DFT results

According to LAK, Ir (remark: not checked against measurements) has an AFS (sum of spin-up and spin-down) of 80.7 Å⁻², a vF (Fermi-surface average) of 8.96 ×10⁵ m/s and an electronic density of states at the Fermi energy, N(EF) of 0.837 states/(eV atom).
At the ωB97M-V/SMD//B3LYP-D4 level, the aqueous cleavage of the Si-Si bond of SiH2(OH)-SiH2CH3 (a cluster model of carbon-doped silicon) by F⁻ (explicit solvation by 3 further H2O, 1 mol dm⁻³ etchant, by an associative mechanism) (remark: this method missed its lab check) shows a ΔEel(separated reactants → reactant complex) of -44.3 kJ mol⁻¹, an electronic energy of the first intermediate (adduct) relative to the separated reactants of -39.8 kJ mol⁻¹, a TS2 electronic energy referenced to the free reactants (Si-Si bond-breaking step) of 14.7 kJ mol⁻¹, a ΔE_elec of INT2 (bond broken, new group on the center) vs. separated reactants of 9.9 kJ mol⁻¹, an electronic energy of the third transition state (2 hydrogen transfers) with respect to the isolated reactants of 26.2 kJ mol⁻¹ and a ΔE_elec of the product complex vs. separated reactants of -133.9 kJ mol⁻¹.
At the transition-state theory on RPBE level, an isolated Cu adatom on Co(0001) covered with 0.25 ML of S (remark: not checked against measurements; the added element's arrangement is assumed) shows a k_hop per path along the easiest direction (T = 25 °C) of 5000 s⁻¹, a k_hop per path along the easiest direction (T = 100 °C) of 280000 s⁻¹, a k_hop per path along the easiest direction (T = 250 °C) of 2.7e+07 s⁻¹ and a k_hop per path along the easiest direction (T = 400 °C) of 3.4e+08 s⁻¹.
At the a collision-limit estimate on ωB97M(2)//PBE0-D3(BJ) level, the gas-phase reaction ZrPh(OMe)3 → Zr(OMe)3 + Ph (remark: not checked against measurements) shows a log10 k∞ (s⁻¹), upper bound, 200 °C of -18.5, a log10 k∞ (s⁻¹), upper bound, 300 °C of -11.8 and a log10 k∞ (s⁻¹), upper bound, 400 °C of -7.1.
According to r²SCAN-D4//ωB97X-D3(BJ), the gas-phase dissociative ionization e⁻ + RuF2(CO)4 → RuF(CO)4⁺ + F + 2 e⁻ (remark: not checked against measurements) has a reaction threshold energy from thermochemistry at 0 K of 11.70 eV.
At the DFT-HSE06 level, Cr on Ga's site in beta-Ga2O3 (C2/m) (on the Ga site with 4 O neighbours at a mean 1.84 Å, net spin 1 μB at charge +2 and 2 μB at charge +1, in a metastable form at charge +1) (remark: such barriers missed their lab check, and real ones can be far lower) shows a classical barrier for electron capture at charge state +2 (configuration-coordinate diagram) of 0.73 eV and a Marcus activation energy for electron capture by the defect in charge state +2 of 0.83 eV.
At the transition-state theory on ωB97M-V//PBE0-D3(BJ) level, the gas-phase reaction Mo(O)HCl2 → MoOCl + HCl (remark: not checked against measurements; the saddle lies below the separated products; unsure, as CCSD(T) disagrees; the products need a change of spin) shows a log10 of the high-pressure-limit rate constant in s⁻¹ at 200 °C of -9.3, a log10 of the high-pressure-limit rate constant in s⁻¹ at 300 °C of -5.2 and a log10 of the high-pressure-limit rate constant in s⁻¹ at 400 °C of -2.4.
At the ωB97M-V/SMD//B3LYP-D4 level, the intermediate in the aqueous oxidation of the Si-H bond of Si(GeH3)(OH)2-H (a cluster model of SiGe) by HO2⁻ (3 further explicit waters, etchant at 1 mol/L, multistep oxidation; at this point: adduct) shows a bond order (Wiberg) of the Si–H linkage to the departing fragment of 0.83, a central Si atomic charge (IAO) of 1.30 e and an IAO charge on the leaving H of -0.24 e.
At the transition-state theory on optB88-vdW//r²SCAN+rVV10 level, the reaction O-H* + Hf(MeCp)2Me2 → O-Hf(MeCp)Me2* + MeCpH (Hf(MeCp)2Me2 = dimethylbis(methylcyclopentadienyl)hafnium) on methylated amorphous SiO2 (a model of SiOCH), with 2.8 Si-CH3 and 1.4 OH per nm² (1.45 nm² cell, gas at 10 Pa) (remark: r2SCAN+rVV10 missed its lab check on sticking probabilities; one patch of a glass that a learned potential made; the slab may have a lower form; with estimated vibrations) shows a log10 of the first-order rate constant for reaction of the adsorbed species, in s⁻¹, at 250 °C of 0.3.
According to DFT-r2SCAN, O-site H (H_O) in a low-density amorphous InGaZnO4 model (5.24 g/cm³) (EF at the conduction band edge, referenced to half the total energies of O2 and H2) (remark: a learned potential made the glass; not checked against measurements) has a standard deviation of the formation energy over sites, charge state +1 of 0.33 eV.
At the ωB97X-D3(BJ) level, gaseous SiMe2(NHSiMe3)⁻ (singlet, anion of: dimethyl(trimethylsilylamido)silicon) shows a Si–C distance (center to ligand) of 1.945 Å, a Si–N distance (center to ligand) of 1.822 Å, a C-Si-C angle (at the central atom) of 97 degrees and a C-Si-N angle (at the central atom) of 99 degrees.
According to DFT-r2SCAN, an In atom (bonded to 5 O; 3.82 Å from the defect) at an O vacancy (charge +2; the missing O was bonded to 3 In and 2 Zn; nearest metals In at 2.0 Å, In at 2.4 Å, Zn at 2.5 Å, Zn at 2.7 Å and In at 2.7 Å) in a-InZnO (In:Zn = 1:1) (remark: not checked against measurements; a learned potential made the glass; without the cell's charged background, about 0.2 eV higher per unit of positive charge; with the core hole its sign may differ) has an initial-state ΔBE(In 1s) vs. the In mean in the defect-free film of 0.44 eV and an In 1s binding energy shift without final-state effects, relative to the same atom in the absence of the defect of -0.04 eV.
According to HSE06 band edges on the r²SCAN+rVV10 line-up, an MFM capacitor of tetragonal (P4mm) KNbO3 (001) with its TiC(001) top and bottom electrodes shorted (17 cation planes thick, ending in NbO2, rock-salt TiC strained to fit the film, abrupt single-domain model) (remark: this method missed its lab check; the electrode is strained by up to 8.1%; sensitive to the k-mesh; carriers spilled into the film in r2SCAN+rVV10, so barriers and fields reflect a pinned band edge, not the interface) has an electron SBH at the interface on the tail side of the polarization vector of 0.11 eV, an electron Schottky barrier height with polarization pointing toward the interface of -0.21 eV, a hole injection barrier at the electrode from which the polarization points away of 2.80 eV and an EF − EV at the interface that the polarisation points towards of 3.12 eV.
At the a collision-limit estimate on r²SCAN-D4//PBE0-D3(BJ) level, the gas-phase reaction RuCl3 → RuCl2 + Cl (remark: not checked against measurements; spin-orbit coupling is treated only roughly) shows a log10 k∞ (s⁻¹), upper bound, 200 °C of -15.2, a log10 k∞ (s⁻¹), upper bound, 300 °C of -9.9 and a log10 k∞ (s⁻¹), upper bound, 400 °C of -6.1.
At the r²SCAN+rVV10 level, P21/c ZrO2 co-doped with 6.25% Ga on the cation sublattice and 3.12% F on the anion sublattice (fully relaxed Zr30Ga2O62F2 supercell, one special quasi-random structure) shows a mean static k value at fixed strain of 19.1, a smallest eigenvalue of the static εr tensor at zero strain change of 15.9, an intermediate principal low-frequency dielectric constant at constant strain, ionic plus electronic of 20.3 and a largest principal static relative permittivity ε^S of 21.1.
According to r²SCAN on a learned potential's geometries, an added hydrogen atom in amorphous TiSi (average over simulation cells) (remark: a learned potential made the glass; too high, as those sites weren't relaxed in DFT) has a median energy of its other sites above the most stable of 1.00 eV.
At the rev-vdW-DF2//r²SCAN+rVV10 level, the reaction GeH4(g) → GeH3* + H* (dissociative adsorption) at the two atoms of one dimer (bare Ge and bare Ge) on clean Si(001)-2×1, with its top layer of Ge (2.36 nm² cell) (remark: r2SCAN+rVV10 missed its lab check on barriers) shows an Ea from the adsorbed state of 0.68 eV, a saddle-point energy relative to the separated reactants of 0.35 eV, a ΔE‡_rev of 1.77 eV and an energetic span of the reaction path (largest rise from any state to a later one) of 0.68 eV.
According to r²SCAN-D4/SMD//B3LYP-D4, the aqueous cleavage of the Ge-Si bond of Ge(SiH3)2F-SiH3 (a cluster model of SiGe) by HF2⁻ (3 further explicit waters, etchant at 1 mol/L, direct path with no adduct) (remark: this method missed its lab check) has a G(reactant complex) − G(separated reactants) at 25 °C of 17.2 kJ mol⁻¹, a Gibbs energy of the transition state relative to the separated reactants (Ge-F forms, Si-F forms, Ge-Si breaks and H transfer, 25 °C) of 139.1 kJ/mol and a Gibbs free energy of the product complex relative to the separated reactants at 25 °C of -6.4 kJ mol⁻¹.
According to LC-ωPBE-D3(BJ)/SMD//B3LYP-D4, the aqueous cleavage of the Ti-N bond of Ti(OH)3-NH2 (a cluster model of the oxidised surface of a nitride of Ti) by HO2⁻ (keeping its O-O bond) (3 additional explicit water molecules, 1 M etchant, pathway in which the metal first binds the incoming group) (remark: this method missed its lab check; the change with temperature is unreliable; the metal has fewer neighbors than in many solids, so may react far more easily than its film; the metal may hold too few waters; ωB97M-V's barriers on metals are below measured ones) has a log10 of the pseudo-first-order Eyring rate constant per bond in s⁻¹ at 80 °C and 1 mol/L etchant of 6.3.
According to r²SCAN+rVV10//rev-vdW-DF2, Al–F bond scission on Al-terminated Al3Ta(110) (*Al(N(CH3)2)F2 → *Al(N(CH3)2)F + *F) (remark: the same calculation in rev-vdW-DF2 missed its lab check; the top lies below the separated reactants or products) has an ETS − EIS, with the adsorbed reactant as initial state of 0.81 eV and an energy of the activated complex relative to the reactant in the gas phase of -2.22 eV.
At the DFT-PBEsol level, La3Ni3Zn (Cmcm) (r2SCAN structure, axes a < b < c) shows a ρλ along the a axis at constant λ of 15.1 ×10⁻¹⁶ Ω m², a ρ₀λ product along b (constant mean free path approximation) of 27.0 ×10⁻¹⁶ Ω m², a resistivity–mean free path product for transport along c, constant-λ approximation of 20.3 ×10⁻¹⁶ Ω m² and a product of bulk resistivity and electron mean free path ρ0λ (constant λ, conductivity averaged over directions) of 19.7 ×10⁻¹⁶ Ω m².
At the HISS level, a Se atom occupying a C lattice site (SeC) in 4H-SiC (h configuration on the C sublattice, M(q = +1) = 1 μ_B, M(q = 0) = 0 μ_B) (remark: such values missed their lab check) shows a Franck–Condon energy EFC in final charge state +1, from the ground-state geometry of initial charge state 0 of 0.66 eV, a dimensionless Huang–Rhys coupling constant S for the defect relaxing in charge state +1 from its charge 0 geometry of 11, a 1D effective phonon energy ħΩ, charge +1, +1/0 CCD of 56 meV, a Franck–Condon energy EFC in final charge state 0, from the ground-state geometry of initial charge state +1 of 0.44 eV, a dimensionless Huang–Rhys coupling constant S for the defect relaxing in charge state 0 from its charge +1 geometry of 6.9 and a 1D effective phonon energy ħΩ, charge 0, +1/0 CCD of 57 meV.
At the r²SCAN + harmonic transition-state theory level, O interstitial migration in Al3Nb (I4/mmm, No. 139) (fast-diffusion direction, which lies in the (001) plane, H2O/H2 atmosphere at 1 bar per gas, dilute-limit model excluding compound formation) (remark: not checked against measurements) shows a common logarithm of the permeability coefficient in atoms per metre per second at 100 °C of 2.9, a common logarithm of the permeability coefficient in atoms per metre per second at 400 °C of 10.6 and a common logarithm of the permeability coefficient in atoms per metre per second at 800 °C of 14.3.
At the r²SCAN-D4//ωB97X-D3(BJ) level, gaseous GaPhCl2 (name: dichloro(phenyl)gallium) (remark: not checked against measurements) shows an ionisation energy (vertical) of 9.49 eV, an adiabatic ionization energy of 9.24 eV, a vertical electron affinity of 0.51 eV, an adiabatic electron affinity of 1.38 eV and an anion VDE of 2.51 eV.